The (001) surface of Ni4Au3 (I4/mmm) (12.1 Å film) was studied in DFT (r2SCAN), where its average nearest-neighbour interatomic distance equals 2.519 angstrom, its height difference between the highest and lowest nuclei in the film equals 10.04 angstrom and its min. internuclear distance equals 2.403 angstrom. Within DFT (r2SCAN), Co2Al3(10-11) (R-3m) (film thickness 7.1 Å) is found to have a density of states within about 0.2 eV of the Fermi energy of 0.408 states/eV per atom, a spin polarisation of the electronic states near the Fermi level of -0.86 % and a highest spin moment of any atom of 1.805 Bohr magnetons. A substitutional Zn impurity at the Bi site (site 3 of 3) in Bi3InS6 (Cm) (substituted fraction x = 1/9) was studied in DD-RSH-CAM (remark: doubtful: the k-mesh, or the interpolation on it, may be too coarse), where its theoretical width of the largest electronic gap close to EF equals 1.257 eV and its total magnetization of the cell equals 0.500 Bohr magnetons. Pb2CdS3 (Cmcm) was studied in DFT (PBEsol), where its E_form equals -0.5 eV/atom. B substituting for C in Ti4NbC4 (I4/m) (1 in 16) was studied in DFT (r2SCAN), where its length of lattice vector a equals 6.944 angstrom, its unit-cell edge length c equals 4.315 angstrom, its mean distance between the dopant and its 6 nearest neighbours equals 2.205 angstrom and its relative change in volume per atom equals 0.598 %. Within DFT (r2SCAN), a neutral La-on-Ca antisite (site 1 of 2) in Ca3LaSn12 (P4/mmm) (32-atom cell, from the pure elements) is found to have a defect formation energy of -0.8 eV. Within PET-OMat-S (machine-learned potential), SrPd2Au4 (I4/mmm) (remark: without LO-TO splitting) is found to have a highest Γ-point phonon frequency of 196 1/cm. A substitutional Te impurity at the I site in BiSeI (P21/m) (substituted fraction x = 1/8) was studied in DFT-LDA (remark: doubtful), where its total magnetization of the cell equals 0.187 Bohr magnetons and its highest spin moment of any atom equals 0.037 Bohr magnetons. Within GAM, Co substituting for Nb in A15 Nb3Sn (Pm-3n) (1 in 24) (remark: doubtful: it includes the strain energy of another functional's geometry) is found to have a ΔE_sub of 0.6 eV. Within HSEsol, MnCoPd2Ni8 (P-1) (remark: doubtful: it includes the strain energy of another functional's geometry) is found to have an excess enthalpy over a mechanical mixture of C2/m CoPdNi4 and C2/m MnPdNi4 of -16.53 meV/atom. A neutral O vacancy (site 2 of 2) in Na5NpO6 (C2/m) (36-atom cell) was studied in DFT (r2SCAN), where its total magnetization of the cell equals 2 Bohr magnetons and its highest spin moment of any atom equals 1.022 Bohr magnetons. A neutral vacancy on the Te sublattice (next to 3 Zr) in a sheet of Zr2VTe6 (27 atoms per supercell) was studied in HISS (remark: doubtful: this k-mesh is coarse for a metal), where its workfunction equals 5.0 eV. Within hybrid DFT (HSE06), a substitutional Cd impurity at the In site (site 2 of 2) in PdIn (P6/mmm) (substituted fraction x = 1/18) is found to have a density of states within about 0.4 eV of the Fermi energy of 0.340 states/eV per atom. CaLaAgTe3(010) (P21/m) (film thickness 6.5 Å) was studied in vdW-DF-cx, where its valence band maximum below the vacuum level equals 4.5 eV. A film with its surfaces parallel to the (311) planes of AuAl2 (ca. 13 Å thick, outermost aluminum exchanged for tin) was studied in hybrid DFT (HSE06), where its density of states within about 0.2 eV of the Fermi energy equals 0.322 states/eV per atom. Within BEEF-vdW, ordered Hf0.5Zr0.5Cl2Br2 (P2) (remark: doubtful) is found to have a directionally averaged hole effective mass (harmonic mean) of 3.630 m0. A substitutional Hg impurity at the Ga site in D03 Fe3Ga (substituted fraction x = 1/8) was studied in TASK, where its density of states within about 0.4 eV of the Fermi energy equals 0.657 states/eV per atom, its spin polarisation of the electronic states near the Fermi level equals -61.25 %, its total magnetization of the cell equals 66.94 Bohr magnetons and its highest spin moment of any atom equals 2.932 Bohr magnetons. Within r2SCAN+D3(BJ), alpha-UO3(10-10) (P-3m1) (film thickness 9.8 Å) (remark: doubtful: it includes the strain energy of another functional's geometry) is found to have a surface energy γ of 0.9 J/m2. Within r2SCAN+rVV10, a neutral vacancy on the S sublattice (site 3 of 4) in ZrMoS4 (P-3m1) (relative to the pure elements, supercell of 48 atoms) is found to have a defect formation energy of 3.8 eV. Within DFT (PBEsol), ordered Al0.5In0.5P0.25As0.25Sb0.5 (Amm2) is found to have a bulk elastic modulus of 57 GPa. Within DFT (r2SCAN), the (100) surface of Rb5Cl4I (I4/mmm) (9.6 Å film) is found to have an electron affinity χ of 1.1 eV. A substitutional N impurity at the C site (site 5 of 7) in Ti3TaNb3C7 (R3m) (4.76% N doping) was studied in r2SCAN+SOC, where its density of states within about 0.4 eV of the Fermi energy equals 0.293 states/eV per atom. Within PBEsol+DMFT, beta′-NbRu is found to have a largest screened d-shell local moment in the paramagnetic phase of 0.141 Bohr magnetons, a largest instantaneous d-shell magnetic moment of 1.722 Bohr magnetons and a m*/m_band of 1.164. Within DFT (r2SCAN), Sn substituting for In (site 1 of 4) in In8P7As (Pmmm) (1 in 16) is found to have a ΔE_sub of 0.1 eV.